DFT results

When Si3H8 adsorbed on dried amorphous SiO2 surface exposing strained Si sites (free OH density 1.4 nm⁻²) (1.45 nm² cell, gas at 10 Pa) is calculated with transition-state theory on rev-vdW-DF2//r2SCAN+rVV10 (remark: not checked against measurements; one patch of a glass that a learned potential made; the slab has a lower form), the log10 θ_eq of the intact molecule at 250 °C, neglecting reactions is -8.8.